Computed values

compound  case  theory  remark  quadrupole coupling C_Q of ¹⁷O [MHz]
amorphous InGaZnO4 of low density (5.24 g/cm³)  O atom (bonded to 2 Ga and 1 Zn at 1.88 to 1.98 Å), defect-free, quenched sample 2  HSE06 on r2SCAN geometries  such values missed their lab check; a learned potential made the glass  5.45